{"formula": "elementary step CH₃C(CH₂)C(C)CH₂* + * → CH₂C(C)C(CH₂)CH₂* + H* on Ru(10-15)", "xc": "optB88-vdW//rev-vdW-DF2", "remark": "the same calculation in rev-vdW-DF2 missed its lab check", "intrinsic activation energy of the surface step, from the adsorbed reactant [eV]": 0.87}
{"formula": "CH₃CH₂CH₂CH₃* ⟶ CH₃CH₂CH₂CH₂* + H* dissociation on the mixed Ru/Si-terminated (110) facet of RuSi (CsCl type)", "xc": "r2SCAN+rVV10//rev-vdW-DF2", "remark": "the same calculation in rev-vdW-DF2 missed its lab check", "intrinsic activation energy of the surface step, from the adsorbed reactant [eV]": 1.08, "apparent activation barrier, referenced to the gas-phase reactant [eV]": 0.53}
{"formula": "surface dissociation step TiI₂* + * → TiI* + I* on N/Ti-terminated TiN(100)", "xc": "optB88-vdW//rev-vdW-DF2", "remark": "the same calculation in rev-vdW-DF2 missed its lab check; the saddle has no imaginary mode on a rigid slab", "intrinsic activation energy of the surface step, from the adsorbed reactant [eV]": 1.28}
{"formula": "loss of Cl from Al(CH₃CH(CH₂)CH₃)3Cl* to form Al(CH₃CH(CH₂)CH₃)3* + Cl* on the RhAl(110) facet with a mixed aluminum–rhodium top layer", "xc": "r2SCAN+rVV10//rev-vdW-DF2", "remark": "the same calculation in rev-vdW-DF2 missed its lab check; the barrier may be too low, as DFT didn't follow the whole path", "intrinsic activation energy of the surface step, from the adsorbed reactant [eV]": 0.47}
{"formula": "elementary step CH₂C(O)O* + * → CHC(O)O* + H* on Ir(211)", "xc": "r2SCAN+rVV10//rev-vdW-DF2", "remark": "the same calculation in rev-vdW-DF2 missed its lab check", "intrinsic activation energy of the surface step, from the adsorbed reactant [eV]": 0.74}
{"formula": "the reaction CH3NH* → CH2NH* + H* on Mo(111)", "xc": "RPBE//rev-vdW-DF2", "intrinsic activation energy of the surface step, from the adsorbed reactant [eV]": 0.77}
{"formula": "the reaction RhH(PF3)2* → Rh(PF3)2* + H* on Si-terminated MnP-type RhSi(011) (axes b < a < c)", "xc": "RPBE//rev-vdW-DF2", "intrinsic activation energy of the surface step, from the adsorbed reactant [eV]": 0.38}
{"formula": "N(CH₃)₂(ads) → CH₃NCH₂(ads) + H(ads) on Si-terminated tetragonal WSi₂(112)", "xc": "RPBE//rev-vdW-DF2", "intrinsic activation energy of the surface step, from the adsorbed reactant [eV]": 1.34}
{"formula": "*SiH₂Cl → *SiH₂ + *Cl on C54-TiSi₂(111) (Si-terminated)", "xc": "RPBE//rev-vdW-DF2", "intrinsic activation energy of the surface step, from the adsorbed reactant [eV]": 0.09}
{"formula": "SiCl₃N(CH₃)₂* dissociation to N(CH₃)₂* + SiCl₃* on CoSi₂(111)-Si", "xc": "r2SCAN+rVV10//rev-vdW-DF2", "remark": "the same calculation in rev-vdW-DF2 missed its lab check; only an estimate, as no saddle converged", "intrinsic activation energy of the surface step, from the adsorbed reactant [eV]": 1.17, "apparent activation barrier, referenced to the gas-phase reactant [eV]": 0.50}
{"formula": "reaction Ti(CH3CH(CH3)O)4* → Ti(CH3CH(CH3)O)3(CH3C(CH3)O)* + H* on Al-terminated Al3Ti(110)", "xc": "RPBE//rev-vdW-DF2", "intrinsic activation energy of the surface step, from the adsorbed reactant [eV]": 1.80, "apparent activation barrier, referenced to the gas-phase reactant [eV]": 1.47}
{"formula": "surface decomposition of SiHI₂* to SiHI* + I* on the Si termination of NiSi₂(111)", "xc": "r2SCAN+rVV10//rev-vdW-DF2", "remark": "the same calculation in rev-vdW-DF2 missed its lab check", "intrinsic activation energy of the surface step, from the adsorbed reactant [eV]": 0.67}
{"formula": "reaction Ta(N(CH3)2)2* → Ta(CH3NCH2)(N(CH3)2)* + H* on Si-terminated TaSi2(10-12)", "xc": "rev-vdW-DF2", "remark": "this method missed its lab check; the barrier may be too low, as DFT didn't follow the whole path", "intrinsic activation energy of the surface step, from the adsorbed reactant [eV]": 1.19}
{"formula": "MoF₄* → MoF₃* + F* on the Mo/Si-terminated (110) surface of tetragonal MoSi₂", "xc": "optB88-vdW//rev-vdW-DF2", "remark": "the same calculation in rev-vdW-DF2 missed its lab check", "intrinsic activation energy of the surface step, from the adsorbed reactant [eV]": 0.83}
{"formula": "CF₂CCHCCF* → CCCHCCF₂* + F* on the Al-terminated θ-CuAl₂(001) surface", "xc": "r2SCAN+rVV10//rev-vdW-DF2", "remark": "the same calculation in rev-vdW-DF2 missed its lab check; the saddle has no imaginary mode on a rigid slab; the saddle is mainly another motion than the bond's breaking; the top lies below the separated reactants or products", "intrinsic activation energy of the surface step, from the adsorbed reactant [eV]": -0.04, "apparent activation barrier, referenced to the gas-phase reactant [eV]": -4.80}
{"formula": "surface dissociation step SiHF* + * → SiF* + H* on Co/Si-terminated CoSi(100)", "xc": "r2SCAN+rVV10//rev-vdW-DF2", "remark": "the same calculation in rev-vdW-DF2 missed its lab check; the slab's lower magnetic state isn't used", "intrinsic activation energy of the surface step, from the adsorbed reactant [eV]": 0.29}